Simulation summary

| Formula | Space group | Case | Functional | Remark | Result |
|---|---|---|---|---|---|
| MoS2, 6 layers, AbA CaC AbA BcB AbA BcB stacking | - | stacking sequence read from the bottom up, capital letters denote anions | rev-vdW-DF2 with spin-orbit coupling | not checked against measurements | share of the conduction band minimum on layer 5 from the bottom 8 %; share of the conduction band minimum on layer 6 from the bottom 2 % |
| a-In-Ga-O (In:Ga = 1:1) containing an Cl_i defect | - | EF at the CBM, referenced to ½Cl2 | DD-PBE0 | a learned potential made the glass; not checked against measurements | standard deviation over sites of the formation energy (charge -1) 0.31 eV |
| interstitial H in amorphous In-Zn oxide (In:Zn = 1:3) | - | - | DD-PBE0 | a learned potential made the glass; not checked against measurements | standard deviation over sites of the lowest single-hop barrier (charge +1, the proton moves to another O) 0.18 eV |
| reaction Ru(tmm)(CO)3* → Ru(tmm)(CO)2* + CO* on Ru(0001) precovered with 7.5 CO per nm² | - | 1.59 nm² cell, tmm: trimethylenemethane | harmonic transition-state theory on rev-vdW-DF2 | this method missed its lab check on clean surfaces' barriers; an earlier saddle may be higher; may be too fast, as any rise to the separated fragments isn't counted | log10 of the forward rate constant in s⁻¹ (200 °C) 12.7; log10 of the forward rate constant in s⁻¹ (300 °C) 12.8; log10 of the forward rate constant in s⁻¹ (400 °C) 12.8; log10 of the reaction probability per collision from the gas (300 °C, if the layer doesn't block it) 0.0 |
| hydroxylated monoclinic HfO2(-111) with terminal and bridging OH densities of 2.3 and 2.3 nm⁻² respectively | - | band of the C-H stretch of CH3 bonded to C (the higher in wavenumber of 2 such; one mode per cell) at the reacting site after the step O-H* + AlEt3 → O-AlEt2* + C2H6, A_cell = 1.3 nm² | PBEsol | the product may have lower forms | mean length of the stretching bonds 1.105 Å |
| H-terminated Si0.5Ge0.5(100)-(2×1) with one H per dimer atom | - | etch step (*Ge)2(*SiH)Ge• + CH3F(g) → (*Ge)2(*SiH)GeF + CH3(g) (the dangling bond taking F from CH3F), 1.22 nm² slab model | transition-state theory on HSE06-D3(BJ)//r2SCAN+rVV10 with a ωB97M-V cluster correction | r2SCAN+rVV10 missed its lab check on barriers; one random arrangement of the alloy; semilocal DFT tends to lower or remove radicals' barriers | log10 of the rate of crossing the barrier in s⁻¹ (from the gas at 1 Torr, per free site, 25 °C) -16.1; log10 of the rate of crossing the barrier in s⁻¹ (from the gas at 1 Torr, per free site, 250 °C) -7.4; log10 of the rate of crossing the barrier in s⁻¹ (from the gas at 1 Torr, per free site, 600 °C) -2.4; log10 of the rate constant of crossing the barrier in s⁻¹ (from the adsorbed state, 25 °C) -9.8; log10 of the rate constant of crossing the barrier in s⁻¹ (from the adsorbed state, 250 °C) 0.0 |
| a-SiO2 of ordinary density, built by bond switching, containing one interstitial Ag atom | - | q = -1, midgap Fermi level, mean over the most stable site in each supercell | DD-PBE0 on r2SCAN geometries | not checked against measurements; the glass is a bond-switching model | solution energy (against a free Ag atom) 2.80 eV |
| bixbyite indium sesquioxide | Ia-3 | complex of nitrogen substituting for oxygen and germanium substituting for indium, charge +3, C1 symmetry, local vibrational mode: the highest of 2, mainly a stretch of O-N | PBEsol at r2SCAN's lattice | its lab check passed, but had no case like this | harmonic wavenumber 1105 cm-1 |
| reaction Ir(cod)(Cp)* → Ir(cod)* + (Cp)* on Ir(111) precovered with 5.6 CO per nm² | - | 1.61 nm² cell, cod: 1,5-cyclooctadiene | RPBE//rev-vdW-DF2 | the path may rise further; any barrier to entering the layer is left out; only an estimate, as no saddle converged | energy of the transition state relative to the gas-phase reactant 1.64 eV |
| the reaction HI* + O* → OH* + I* on Sc/Si-terminated ScSi(010) (axes c < a < b) | - | - | harmonic transition-state theory on RPBE//rev-vdW-DF2 | - | log10 of the forward rate constant in s⁻¹ (200 °C, per site at unit coverages) 11.8; log10 of the forward rate constant in s⁻¹ (300 °C, per site at unit coverages) 11.9; log10 of the forward rate constant in s⁻¹ (400 °C, per site at unit coverages) 11.9; log10 of the backward rate constant in s⁻¹ (300 °C, per site at unit coverages) -7.4 |
| amorphous mixed oxide of indium, gallium and zinc in the atomic proportions 2:3:1 | - | O atom (neighbours Ga at 1.91 Å (which has 5 O), Ga at 1.92 Å (6 O), Ga at 1.96 Å (6 O)), pristine, quenched model 4, 1 eV broadening, energies calibrated against the measured ZnO peak | LAK with a full core hole on r2SCAN geometries | such values missed their lab check; a learned potential made the glass | onset of the O K-edge absorption (where the cross-section reaches 0.25 Mb) 532.92 eV; centroid of the O K-edge absorption (over 528 to 548 eV) 539.02 eV; peak energy of the O K-edge absorption (1st of 3 peaks) 534.5 eV; peak energy of the O K-edge absorption (2nd of 3 peaks) 538.9 eV; peak energy of the O K-edge absorption (3rd of 3 peaks) 541.8 eV |
| OH-terminated α-cristobalite SiO2(101) with 4.9 single Si-OH groups per nm² | - | band of the bend of CH bonded to two C and Hf (the 6th highest in wavenumber of 6 such; 6 modes per cell) at the reacting site after the step O-H* + HfCp2Cl2 → O-Hf(C5H5)2Cl* + HCl, A_cell = 1.6 nm² | PBEsol | not checked against measurements; the product may have lower forms; rough, from few k-points | infrared intensity (per cell, summed over both in-plane directions) 400 km/mol |
| N2O(ads) → NO(ads) + N(ads) on the Pt(111) surface | - | - | harmonic transition-state theory on optB88-vdW//rev-vdW-DF2 | the same calculation in rev-vdW-DF2 missed its lab check on barriers; an earlier saddle may be higher | log10 of the forward rate constant in s⁻¹ (200 °C) 8.3; log10 of the forward rate constant in s⁻¹ (300 °C) 8.8; log10 of the forward rate constant in s⁻¹ (400 °C) 9.2; log10 of the backward rate constant in s⁻¹ (300 °C, per site at unit coverages) 2.3; log10 of the reaction probability per collision from the gas (300 °C) -4.4 |
| amorphous mixed oxide of indium, gallium and zinc in the atomic proportions 1:4:1 | - | O atom (bonded to 1 In and 2 Ga; to 2 In and 2 Ga without the defect; 2.36 Å from the defect) at interstitial H (charge -1; as a hydroxyl; nearest metals Ga at 2.5 Å, Zn at 2.7 Å, In at 2.7 Å, Ga at 3.0 Å and In at 3.0 Å) | r²SCAN | not checked against measurements; a learned potential made the glass; it may ionize in a larger cell; metals trap two of the electrons, and in HSE06 such forms are almost never as stable as charge +1; includes a lasting rearrangement of the glass; without the cell's charged background, about 0.2 eV higher per unit of positive charge; with the core hole its sign may differ | initial-state O 1s binding-energy shift (relative to its element's mean in the defect-free film) 0.02 eV; initial-state O 1s binding-energy shift (relative to the same atom without the defect) -0.66 eV |
| a-InGaO (In:Ga = 1:5) | - | In atom (bonded to 6 O; 3.51 Å from the defect) at an O vacancy holding two H (charge 0; as two H on metals; the missing O was bonded to 3 Ga; nearest metals Ga at 2.0 Å, Ga at 2.1 Å, Ga at 2.5 Å, Ga at 3.4 Å and In at 3.5 Å) | LAK on r2SCAN geometries | such values missed their lab check, which had only other elements; a learned potential made the glass | quadrupole coupling C_Q of ¹¹⁵In 72 MHz |
| uncoated TiN(100) substrate | - | ordered monolayer of the thiol C7H8S (R-SH → RS* + ½ H2, R = benzyl) | optB88-vdW on rev-vdW-DF2 geometries | not checked against measurements; a small difference, which magnifies errors | reaction energy per added molecule (on going from 3.20 to 3.74 per nm², negative if favourable) -1.9 eV; reaction energy per added molecule (on going from 3.74 to 4.48 per nm², negative if favourable) -1.4 eV |
| isolated neutral Tc–Cd atom pair | - | lowest-energy state found, zero impact parameter, as a function of c.m. collision energy | scalar-relativistic CCSD(T) | not checked against measurements | distance of closest approach (at 1 eV) 2.305 Å; distance of closest approach (at 3 eV) 2.078 Å; distance of closest approach (at 10 eV) 1.781 Å; distance of closest approach (at 30 eV) 1.500 Å; distance of closest approach (at 100 eV) 1.187 Å; distance of closest approach (at 300 eV) 0.932 Å |
| the reactant complex of the gas-phase oxygen transfer Cu(acac) + N2O → CuO(acac) + N2 | - | singlet; acac: acetylacetonate | r2SCAN-D4//ωB97X-D3(BJ) | not checked against measurements | enthalpy at 298 K relative to the separated reactants -96.5 kJ/mol |
| a-InGaO (In:Ga = 2:1) | - | O atom (bonded to 2 In and 1 Ga; 2.66 Å from the defect) at an O vacancy holding one H (charge -1; as H on metal; the missing O was bonded to 2 In and 1 Ga; nearest metals Ga at 1.8 Å, In at 2.0 Å, In at 2.4 Å, In at 3.4 Å and In at 3.5 Å) | HSE06 on r2SCAN geometries | such values missed their lab check; a learned potential made the glass; it may ionize in a larger cell; metals trap two of the electrons, and in HSE06 such forms are almost never as stable as charge +1; includes a lasting rearrangement of the glass | quadrupole coupling C_Q of ¹⁷O 4.06 MHz |
| oxygen vacancy in amorphous mixed In–Zn oxide, metal ratio In:Zn = 1:2 | - | mean value over samples | HISS + transition-state theory with r2SCAN prefactors | a learned potential made the glass; not checked against measurements | log10 of the defect's diffusivity in cm²/s (charge +2, at 100 °C) -19.5; log10 of the defect's diffusivity in cm²/s (charge +2, at 200 °C) -15.5 |
| bare WC(0001), ending in W | - | ordered monolayer of the thiol C8H18S (R-SH → RS* + ½ H2, R = octyl), coverage 3.9 molecules nm⁻², 2 per surface cell | rev-vdW-DF2 | - | number of gauche bonds in the tails 0 per cell; mean number of bonds to the surface 3 per molecule; mean bond length from the molecule's S to the surface's W 2.51 Å |
| one Se atom on free-standing monolayer h-BN with a four-atom hole (one N and its three neighbours) | - | - | rev-vdW-DF2 on r2SCAN+rVV10 geometries | r2SCAN+rVV10 missed the one such barrier measured; bonds of the sheet break open; the top is no saddle, but the path's highest minimum; partly strain, at r2SCAN+rVV10's lattice constant | energy relative to the free atom (at the transition state for passing through) -5.00 eV; energy relative to an adatom on the pristine sheet (at the transition state for passing through) -4.33 eV |
| transition state of the gas-phase abstraction Co(Me-amd)2 + OH → Co(CH3NC(CH2)NCH3)(Me-amd) + H2O | - | quintet path; Me-amd: N,N'-dimethylacetamidinate | ωB97X-D3(BJ) | - | magnitude of the imaginary frequency 1015 cm-1; Co-O distance (additional bond between the two reactants) 2.01 Å; Co-O Mayer bond order (additional bond between the two reactants) 0.48; total Hirshfeld charge on the first reactant's atoms 0.13 e; net spin population on the first reactant's atoms 3.91 |
| gas-phase silylation reaction Rh(CH2CHCH2)3 + Si2Cl6 → Rh(CH2CHCH2)2(SiCl3) + SiCl3CH2CHCH2 | - | - | transition-state theory with Eckart tunneling on PW6B95-D3(BJ)//ωB97X-D3(BJ) | not checked against measurements; part of the path wasn't followed, so the barrier may be higher | log10 of the rate constant in cm³ molecule⁻¹ s⁻¹ (100 °C, high-pressure limit) -31.2; log10 of the rate constant in cm³ molecule⁻¹ s⁻¹ (200 °C, high-pressure limit) -28.1; log10 of the rate constant in cm³ molecule⁻¹ s⁻¹ (300 °C, high-pressure limit) -26.0; log10 of the rate constant in cm³ molecule⁻¹ s⁻¹ (400 °C, high-pressure limit) -24.6 |